{"formula": "O vacancy in the vicinity of the a-InGaZnO4/a-SiO2 interface", "case": "3.1 Å into the amorphous InGaZnO4 from interface 2, at a site bonded to 1 Ga + 1 In + 1 Zn", "xc": "r²SCAN", "remark": "one site in one model; shallow levels aren't counted; a lower structure may be missing", "thermodynamically stable charge state with E_F at the valence band maximum of amorphous InGaZnO4 [e]": 2, "q(E_F = E_CBM), a-InGaZnO4 [e]": 0.00}